DFT (LDA) gives the (11-20) surface of AlB2-type MgB2 in P6/mmm (6.1 Å film) an E_surf of 2.70 J m⁻². PBE+D3(BJ) gives a monoclinic ordered Al0.5Ga0.5As(010) slab in Cm (4.0 Å thin film) (remark: doubtful: it includes the strain energy of another functional's geometry) an E_surf of 0.74 J m⁻².